Calculated properties

r2SCAN-D4//ωB97X-D3(BJ) predicts that the gas-phase Ga(C2H5)(CH3)2···Al(CH3)3 adduct formed prior to ligand exchange to Ga(CH3)3 and Al(C2H5)(CH3)2 (singlet) (remark: not checked against measurements) has a H(298 K) − ΣH(free reactants, 298 K) of -71.4 kJ/mol.
ωB97M-V//r2SCAN+rVV10 gives the ligand transfer F* + SiHCl(CH3)2 → Cl* + SiHF(CH3)2, which hands Cl to a top Ca atom (originally bonded to 7 F) on (111) surface of CaF2 (1.52 nm² cell) (remark: not checked against measurements) an E_ads before reaction (negative = bound) of -0.42 eV, a ΔE_rxn (separated reactants → separated products) of -0.58 eV, an energy of the adsorbed products relative to the separated reactants, before desorption of -1.03 eV and an energy of the desorbed gaseous product relative to its adsorbed state of 0.45 eV.
r2SCAN+rVV10 gives the reaction AsH3(g) + Cl* → AsH2* + HCl(g) (exchange with a surface group; the molecule's H atom bonds to the surface group's Cl atom, and the rest of the molecule stays on the surface) at a surface In atom on otherwise clean InSb(110) surface (a neighbouring Sb bears H, 1.80 nm² cell) (remark: not checked against measurements) an E_ads before reaction (negative = bound) of -0.67 eV, a ΔE_rxn from the separated reactants to the separated products of 0.54 eV, an E(adsorbed products) − E(separated reactants), before desorption of 0.33 eV and an energy needed to release the adsorbed product into the gas phase of 0.21 eV.
HSE06 predicts that lead substituting for zirconium in monoclinic ZrO2 (charge -1, spin 1/2, about C1 symmetry, nucleus: O with 2 Zr at 2.00 to 2.10 Å and 1 Pb at 2.19 Å, 2.19 Å from the atom with the most spin) (remark: this charge is never the stable one) has an isotropic part of the ¹⁷O hyperfine tensor of -62.9 MHz, an axial component of the ¹⁷O hyperfine tensor, (A∥ − A_iso)/2 of -15.0 MHz, an e²qQ/h for ¹⁷O of -2.81 MHz, a η of 0.38, a Voronoi spin population of the atom of 0.093 electrons and a local s-channel spin population (PAW-sphere projection) of 0.008 electrons.
DD-PBE0 on HSE06 geometries gives the fluorine-fluorine pair (F_N–F_N) in hexagonal GaN (charge +1, spin 1/2, about C1 symmetry, nucleus: Ga with 3 N at 1.93 to 1.96 Å, 3.09 Å from the atom with the most spin) (remark: this charge is never the stable one; the isotropic part lacks core polarization) an isotropic hyperfine parameter a(⁶⁹Ga) of 542 MHz and a b(⁶⁹Ga) (axial hf term, A∥ = a + 2b) of 29.0 MHz.
r2SCAN predicts that a Ga atom (bonded to 4 O at 1.82 to 1.89 Å) in In-Ga-Zn oxide (amorphous, 10:1:1 metal atomic ratio) (defect-free, quenched sample 5) (remark: such values missed their lab check; a learned potential made the glass) has a ⁷¹Ga quadrupole coupling constant (C_Q) of -18.3 MHz and a quadrupole asymmetry parameter η of 0.55.
r2SCAN+rVV10 gives the reaction O-Al(NMe2)2* + H2O → O-Al(NMe2)(OH)* + HNMe2 (co-reactant's ligand exchange; following O-H* + Al(NMe2)3 → O-Al(NMe2)2* + HNMe2; the grafted Al is bonded to one O and one OH of the surface) on hydroxylated α-cristobalite SiO2(101) (single silanols, 4.9 OH/nm²) (1.63 nm² cell) (remark: other bonds change too) a ZPE correction to the reaction energy from separated reactants to separated products of 0.09 eV.
RPBE on r2SCAN geometries gives Re migration by the vacancy mechanism in Ni2Al3 in P-3m1 (on Ni's site, paired with a vacancy of Ni) (remark: the same calculation in r2SCAN missed its lab check) an activation energy of diffusion at a fixed vacancy concentration of 2.18 eV.